a gallium vacancy near the interface of Al2SiO5 with the (0001) surface of GaN (6.1 Å into the GaN from interface 1, the Ga face, (0001), of GaN against Al2SiO5, at a site bonded to 4 N) was studied in hybrid DFT (HSE06) (remark: one site in one model; the defect moves or rebonds away from this site), where its net spin polarization N↑ − N↓ in charge state +4 equals 1 μB, its smallest N-N interatomic distance across the vacant site (charge state +4) equals 1.26 angstrom and its Hirshfeld spin on the main spin-bearing atom, N, q = +4 equals 0.76 μB.